Simulation summary

compound, space group, case, functional, remark, result
HfN3TaTi, "P3m1, #156", "(11-20) surface, 4.6 Å film", LDA, -, mean distance to the nearest neighbour 2.079 Å; distance between the film's outermost nuclei 3.081 Å; shortest distance between two atoms 1.995 Å
Si2Zr, -, "(110)-cut slab, about 7 Å thick, with Ta for the outermost Zr", PBEsol, -, mean distance to the nearest neighbour 2.501 Å; height between the outermost atoms 5.620 Å; distance from a replaced site to the nearest atom of the rest of the film 2.495 Å
WMoN2, P3m1, "(11-20) surface, 8.8 Å film", PBE, -, mean distance to the nearest neighbour 1.995 Å; distance between the film's outermost nuclei 7.692 Å; shortest distance between two atoms 1.938 Å
rutile O2V, "P4_2/mnm, #136", "(100) surface, 11.3 Å film", PBEsol, -, mean distance to the nearest neighbour 1.844 Å; distance between the film's outermost nuclei 11.04 Å; shortest distance between two atoms 1.744 Å
HfS6Sn2, "R-3, #148", "atomically thin sheet, 2 layers", PBE+D3(BJ), -, mean distance to the nearest neighbour 2.565 Å; height between the outermost atoms 8.829 Å; mean spacing of the layers 5.876 Å
GeMoSi, "I4mm, #107", "(110) surface, 11.5 Å film", PBEsol, -, mean distance to the nearest neighbour 2.566 Å; distance between the film's outermost nuclei 9.388 Å; shortest distance between two atoms 2.496 Å
Cd2HgS5Zn2, "R3m, #160", "(11-20) surface, 8.1 Å film", PBE, -, mean distance to the nearest neighbour 2.409 Å; distance between the film's outermost nuclei 6.903 Å; shortest distance between two atoms 2.278 Å
NbO4Ti, "Pnc2, #30", "(010) surface, 4.7 Å film", PBEsol, -, mean distance to the nearest neighbour 1.839 Å; distance between the film's outermost nuclei 4.680 Å; shortest distance between two atoms 1.796 Å
Bi3Sr, -, "(111)-cut slab, about 12 Å thick, with Tl for the outermost Bi", PBEsol, -, mean distance to the nearest neighbour 3.364 Å; height between the outermost atoms 8.793 Å; distance from a replaced site to the nearest atom of the rest of the film 3.335 Å
GeSiO4, P21212, "(010) surface, 4.7 Å film", PBE, -, mean distance to the nearest neighbour 1.677 Å; distance between the film's outermost nuclei 4.013 Å; shortest distance between two atoms 1.632 Å
fcc Co, -, "(001) surface, 8.7 Å film", PBEsol, -, mean distance to the nearest neighbour 2.415 Å; distance between the film's outermost nuclei 6.830 Å; shortest distance between two atoms 2.406 Å
BrCl3In4, -, atomically thin sheet, PBEsol, -, mean distance to the nearest neighbour 2.838 Å; height between the outermost atoms 3.540 Å; lattice constant a 6.118 Å; mean distance from Cl to its 5 nearest neighbours 3.060 Å; mean distance from Br to its 5 nearest neighbours 3.081 Å
MoN2Ru, "P6_3/mmc, #194", "(11-20) surface, 7.2 Å film", PBE, -, mean distance to the nearest neighbour 2.045 Å; distance between the film's outermost nuclei 5.872 Å; shortest distance between two atoms 1.989 Å
HfTaNbC3, P3m1, "(11-20) surface, 9.5 Å film", PBEsol, -, mean distance to the nearest neighbour 2.164 Å; distance between the film's outermost nuclei 7.912 Å; shortest distance between two atoms 2.075 Å
NbS2, I41/amd, "(001) surface, 4.8 Å film", PBEsol, -, mean distance to the nearest neighbour 2.361 Å; distance between the film's outermost nuclei 2.959 Å; shortest distance between two atoms 2.313 Å
Pd, -, "(001) surface, 17.7 Å film", PBE, -, mean distance to the nearest neighbour 2.776 Å; distance between the film's outermost nuclei 15.69 Å; shortest distance between two atoms 2.768 Å
CsKO, "F-43m, #216", "(110) surface, 7.0 Å film", LDA, -, mean distance to the nearest neighbour 2.678 Å; distance between the film's outermost nuclei 4.970 Å; shortest distance between two atoms 2.555 Å
SnSiC2, P63mc, "(11-20) surface, 8.4 Å film", PBE, -, mean distance to the nearest neighbour 1.922 Å; distance between the film's outermost nuclei 7.294 Å; shortest distance between two atoms 1.807 Å
CN2Nb4, "I4/mmm, #139", "(100) surface, 8.9 Å film", PBE, -, mean distance to the nearest neighbour 2.133 Å; distance between the film's outermost nuclei 7.032 Å; shortest distance between two atoms 2.082 Å
CrSi2, I4/mmm, "(110) surface, 10.8 Å film", PBEsol, doubtful, mean distance to the nearest neighbour 2.419 Å; distance between the film's outermost nuclei 8.680 Å; shortest distance between two atoms 2.379 Å
LiMg2, "R32, #155", "(10-10) surface, 4.7 Å film", PBE, -, mean distance to the nearest neighbour 2.947 Å; distance between the film's outermost nuclei 4.065 Å; shortest distance between two atoms 2.684 Å
CuS2Sc, "P3m1, #156", "(11-20) surface, 3.8 Å film", PBE, -, mean distance to the nearest neighbour 2.303 Å; distance between the film's outermost nuclei 2.431 Å; shortest distance between two atoms 2.253 Å
PTi, "P6_3/mmc, #194", "(11-20) surface, 5.2 Å film", PBEsol, -, mean distance to the nearest neighbour 2.353 Å; distance between the film's outermost nuclei 3.866 Å; shortest distance between two atoms 2.304 Å
BaSrBiCl, P4/mmm, "(110) surface, 9.9 Å film", PBEsol, -, mean distance to the nearest neighbour 3.223 Å; distance between the film's outermost nuclei 6.942 Å; shortest distance between two atoms 3.115 Å
FeGa3, "P4_2/mnm, #136", "(001) surface, 13.2 Å film", PBE, doubtful, mean distance to the nearest neighbour 2.403 Å; distance between the film's outermost nuclei 12.97 Å; shortest distance between two atoms 2.332 Å
Pb4SiGe, P4/mmm, "(101) surface, 12.4 Å film", PBE, -, mean distance to the nearest neighbour 3.044 Å; distance between the film's outermost nuclei 10.16 Å; shortest distance between two atoms 2.994 Å
MgLiSn, F-43m, "(110) surface, 11.2 Å film", PBEsol, -, mean distance to the nearest neighbour 2.799 Å; distance between the film's outermost nuclei 9.916 Å; shortest distance between two atoms 2.725 Å
alpha-GeTe, R3m, "(11-20) surface, 16.6 Å film", PBEsol, -, mean distance to the nearest neighbour 2.791 Å; distance between the film's outermost nuclei 14.77 Å; shortest distance between two atoms 2.772 Å
SSe5Ta3, -, atomically thin sheet, PBEsol, -, mean distance to the nearest neighbour 2.525 Å; height between the outermost atoms 3.332 Å; lattice constant a 5.921 Å; mean distance from S to its 3 nearest neighbours 2.451 Å; mean distance from Se to its 3 nearest neighbours 2.586 Å
GaInSe3, "R3m, #160", "atomically thin sheet, 1 layer", PBE+D3(BJ), -, mean distance to the nearest neighbour 2.508 Å; height between the outermost atoms 6.541 Å; lattice constant a 3.932 Å
Br2CrGaS2, "Pmm2, #25", "atomically thin sheet, 1 layer", rev-vdW-DF2, -, mean distance to the nearest neighbour 2.452 Å; height between the outermost atoms 5.696 Å; lattice constant a 3.542 Å; lattice constant b 4.799 Å
C2GeSi2Sn, "P3m1, #156", "(11-20) surface, 3.5 Å film", r2SCAN, -, mean distance to the nearest neighbour 1.926 Å; distance between the film's outermost nuclei 2.856 Å; shortest distance between two atoms 1.762 Å